Simulation summary

We ran HSE on Lu4Hf3O12 (No. 2) and found that its calculated minimum direct energy gap is 6.21 eV and its calculated band gap including spin-orbit coupling is 6.18 eV.
When lithium bismuthate (LiBiO3) (No. 56) is calculated with HSE06 with spin-orbit coupling, the calculated bandgap is 1.6 eV. Measurements on LiBiO3 (Pccn) find an optical gap of 1.63 eV (diffuse reflectance).
We ran r²SCAN on a neutral Cu vacancy in CuHg2InS4 (I-4) (Cu-rich) and found that its defect formation enthalpy ΔHf is 1.1 eV.
We ran r²SCAN on Rh2Pt5 (No. 12) and found that its mean atomic volume is 15 Å^3/atom.
When K2AgNbS4(0 1 2) (No. 70) is calculated with r²SCAN, the specific surface energy is 0.2 J m-2.
When YNiGe(1 0 1) (No. 62) (spin-paired calculation) is calculated with r²SCAN, the specific surface energy is 1.2 J m-2.
We ran r²SCAN+rVV10 on Ba3Te4O11 (No. 2) and found that its bulk modulus B is 38 GPa.
When a Si-for-S substitution (Si_{S}) in Cu2Al2Se3S (No. 5) is calculated with the study of a defect (r²SCAN, against HSE06's band edges), the formation energy of the defect with the Fermi level at mid-gap, under growth conditions that favour it is 2.72 eV.